Calculated properties

Formula; Space group; Functional; Result
tetragonal molybdenum iron boride; P4/mbm; r2SCAN + spin-orbit coupling; "mL(Fe) with spins along the c direction 0.056 μB; μ_orb of Fe (spins ∥ a) 0.053 μB"
hexagonal YNi3B2; P6/mmm; DFT (r2SCAN); density of states at the Fermi energy 0.62 per eV per atom